According to HSE, a Hf-for-Zr substitution in Mg-Zr-Rh-In compound MgZrRhIn in F4̄3m (1 in 16) has a calculated maximum bandgap in the neighbourhood of the Fermi energy of 0.757 eV and a calculated E_gap (HOMO-LUMO) of 0.757 eV.

At the GGA-PBEsol level, CdCu₂SSe₃Si in Cm shows a mean atomic volume of 21.1 Å³ per atom.

At the HSE level, the neutral Se vacancy (site 3 of 3) in Cd₅S₄Se₃Zn₂ in R3m (42-atom cell) shows a mean outward displacement of first-shell atoms from the defect site of -0.497 Å and a maximum atomic displacement in the host lattice of 0.622 Å.

At the rMS-RPBEl level, LaRh₄Ge₂ (lanthanum rhodium germanide) in P4₂/mnm shows a density of states within about 0.4 eV of the Fermi energy of 0.657 states/eV per atom.

According to GGA-PBEsol, an Y-for-Zr substitution in Br₂Cl₄Rb₂Zr in C2/m (1 in 4) (remark: doubtful) has a net spin magnetization integrated over the cell of 0.351 μB and a largest on-site spin moment of 0.048 μB.

According to HSE, a P-for-S substitution (4-fold site) in a sheet of HRhS₂ (1 in 16) (remark: doubtful) has a workfunction of 5.99 eV.

According to r²SCAN, a Ga-for-Al substitution (site 3 of 3) in Fe-Co-Al compound FeCo₆Al₅ in C2/m (1 in 15) has a length of lattice vector a of 4.004 Å, a b-axis length of 12.04 Å, a c lattice constant of 5.645 Å, a ⟨dNN⟩ (dopant site, 8-fold coordination) of 2.458 Å and a volumetric strain based on volume per atom of 0.175 %.

According to GGA-PBEsol, a (100)-oriented surface of Zr₂Ti₃Ge₄ (zirconium titanium germanide) in P2₁/c (13.0 Å film) has a surface energy σ of 1.90 J/m^2.

According to OFR2, Mo₂Se₅TeV in Cm (remark: doubtful: it includes the strain energy of another functional's geometry) has a formation energy of -0.66 eV atom⁻¹.

At the DFT-LDA level, a (100)-oriented surface of Ga₂Al₃P₅ (gallium aluminum phosphide) in C2 (17.3 Å film) (remark: doubtful: it includes the strain energy of another functional's geometry) shows a surface energy σ of 1.64 J/m^2.

According to DSH, a Cd-for-Fe substitution in CaFeO₅Sb in C2/c (1 in 4) (remark: doubtful) has a calculated maximum bandgap in the neighbourhood of the Fermi energy of 2.789 eV.

According to WC, the (110) surface of MnRhSb in F-43m (10.6 Å film) (remark: doubtful: it includes the strain energy of another functional's geometry) has a surface energy σ of 1.40 J/m^2.